First-principles data

- Au2Te2S [C2/m, monoclinic]: N12 volume 28.0 Å^3/atom
- copper yttrium telluride CuYTe2 [I-42d, tetragonal], with the lattice vectors of CuInTe2: PET-MAD-S 1.6 (machine-learned potential) (remark: without LO-TO splitting) highest optical phonon frequency at Γ 204 cm^-1
- intermetallic Mg2ScSn [P4/mmm, tetragonal]: DFT-PBEsol frequency of the lowest Γ-point optical mode (negative values denote imaginary frequencies) 143.1 cm^-1, basal-plane ρ_e-ph at room temperature 9.520 μΩ·cm, phonon-limited electrical resistivity ρ_c at room temperature 11.77 μΩ·cm, electron-phonon coupling constant λ 0.161, average distance an electron travels between collisions at room temperature 17.08 nm
- intermetallic PdAu4Sn [C2/m, monoclinic], ε_biax = +1.5% in the (010) plane: DFT (LDA) electronic density of states near the Fermi level (within about 0.2 eV) 0.343 states/eV per atom